CHGNet 0.3.0+D3(BJ) (machine-learned potential) gives a two-dimensional crystal of 2H-lead(II) iodide (1L) a cleaving energy of 0.2 J m⁻². PBE+D3(BJ) gives a two-dimensional crystal of BiAlS$_3$ (space group P3m1, #156) (3-layer) a cleaving energy of 0.4 J m⁻². PBE+D3(BJ) predicts that a two-dimensional crystal of Sb$_2$Te$_3$ (antimony(III) telluride) (space group R-3m, #166) (1L) has a cleaving energy of 0.5 J m⁻². SevenNet-l3i5+D3(BJ) (machine-learned potential) predicts that a two-dimensional crystal of W$_4$SSe$_7$ (space group Cm, #8) (2-layer) has a cleaving energy of 0.6 J m⁻².